r²SCAN gives BaSr2(BO3)2 in C2/m a hole mass along the b-axis of 1.0 m0, a mh* (⊥ bc plane) of 1.4 m0 and a c-axis hole effective mass of 9.8 m0. r²SCAN predicts that Y2ZrRhPt2Zn3 in Amm2 has a lightness in the CIE L*a*b* color space of 77, a CIELAB a* (+ red, − green) of 3, a colour coordinate b* of 4 and a chroma C* of 5. r²SCAN gives Mg2HfZn6 in Immm an average Mg Bader charge of 1.53 e, an average Hf Bader charge of 1.18 e and an average Zn Bader charge of -0.71 e. r2SCAN+rVV10 predicts that Rb3In2Bi3 in Cmcm has a computed bandgap energy of 0.00 eV. r²SCAN gives Sr2ReO3N in Cmcm a (ρλ)_max (worst transport axis) of 224 ×10⁻¹⁶ Ω m² and a spin polarization of the current of -21 %. r²SCAN gives ordered Hf0.5Zr0.5Ag2 in P4/mmm a cell volume per atom of 18.6 Å^3/atom. r2SCAN+U predicts that Mn3SnO6 in Pc has an electron effective mass along [010] of 0.82 m0, an effective electron mass in the a direction of 1.6 m0 and an effective electron mass along c* of 19 m0. r2SCAN+rVV10 predicts that C8H10MnN4O6 in P2_1/c has an average atomic basin volume of manganese from Bader analysis of 10.5 Å^3, an average atomic basin volume of carbon from Bader analysis of 9.0 Å^3, an average atomic basin volume of oxygen from Bader analysis of 16.4 Å^3, an average atomic basin volume of nitrogen from Bader analysis of 12.3 Å^3 and an average atomic basin volume of hydrogen from Bader analysis of 3.3 Å^3. r2SCAN+U+rVV10 predicts that MnGe2F6 in C2/c (remark: elastically unstable) has an elastic stiffness C44 of 11.6 GPa, an elastic stiffness C55 of 9.7 GPa, an elastic stiffness C66 of -4.6 GPa, an elastic stiffness C15 of -5.9 GPa, an elastic stiffness C25 of -0.3 GPa and an elastic stiffness C35 of -5.4 GPa. r²SCAN gives Sr2AuGa3Al4 in P-4m2 a N(EF) including spin-orbit coupling of 0.24 per eV per atom. r²SCAN gives ScIrGe in P4/nmm a lightness in the CIE L*a*b* color space of 73, a CIELAB a* (+ red, − green) of -7, a colour coordinate b* of -3 and a chroma C* of 7. r2SCAN+rVV10 predicts that K2Y2TeS6 in C2/m has a formation enthalpy of -1.57 eV per atom. r²SCAN gives DyAu2In in Fm-3m a K0 of 104 GPa. r2SCAN+rVV10 predicts that C26H30Cu2N4O10 in P-1 has an elastic stiffness C24 of 3.2 GPa, an elastic stiffness C25 of -5.7 GPa, an elastic stiffness C26 of -9.2 GPa, an elastic stiffness C34 of 7.2 GPa, an elastic stiffness C35 of -4.1 GPa and an elastic stiffness C36 of -5.7 GPa. r²SCAN gives Cu2UO2(PO4)2 in C2/m an elastic stiffness C11 of 124 GPa, an elastic stiffness C12 of 92.9 GPa, an elastic stiffness C13 of 58.2 GPa, an elastic stiffness C22 of 203 GPa, an elastic stiffness C23 of 57.9 GPa and an elastic stiffness C33 of 172 GPa. r²SCAN predicts that Nb3Mo2Ir in Cmmm has a cell volume per atom of 16.5 Å^3/atom. r²SCAN predicts that USbAs in P4/nmm has an average atomic basin volume of uranium from Bader analysis of 21.4 Å^3, an average atomic basin volume of antimony from Bader analysis of 25.9 Å^3 and an average atomic basin volume of arsenic from Bader analysis of 27.2 Å^3. HSE predicts that Y2CoMnO6 in P2_1/c has a max abs(m) in Mn atomic spheres of 2.72 Bohr magnetons and a max abs(m) in Co atomic spheres of 2.57 Bohr magnetons. r2SCAN shifted to the HSE06 gap gives BiO2 in Pnna a long-wavelength limit of the optical refractive index n∞ of 2.41, a clamped-ion dielectric permittivity ε(∞) of 5.78, an index of refraction at 589 nm of 2.66, a static electronic birefringence of 0.132, a birefringence at a wavelength of 589 nm of 0.205 and a direct absorption onset at α = 1 μm⁻¹ of 2.29 eV. r2SCAN+rVV10 predicts that Sr2GeSbTe5 in Cmc2_1 has a magnitude of e²qQ/h at the Sb site of 95.2 MHz and a maximum antimony nuclear quadrupole resonance (NQR) frequency of 28.0 MHz. r²SCAN predicts that K2Ni12As7 in P-6 has a spectral width of the indefinite-permittivity range of 0.00 eV and an interband ε2 averaged over 800–2500 nm of 41. r2SCAN+U predicts that NaMo(SO4)2 in P-3 has an ab-plane effective electron mass of 6.4 m0. r²SCAN predicts that BaCrN3 in Cmcm has a formation enthalpy of -0.75 eV per atom. r2SCAN+U gives RbCr(CO3)2 in R-3 a cell volume per atom of 12.8 Å^3/atom.